Calculated properties

the reaction CH3CH(CH3)OH* → CH3CH(CH2)OH* + H* on Ru(0001) precovered with 2.9 CH2CHCH2 per nm², 1.02 nm² cell by rev-vdW-DF2 → C-H separation at the saddle point for the dissociating bond 1.50 Å, TS imaginary mode frequency with a frozen slab (absolute value) 944 1/cm, net Bader charge of the adsorbate at the transition state -0.16 e, E_ZPE(TS) − E_ZPE(IS) -0.14 eV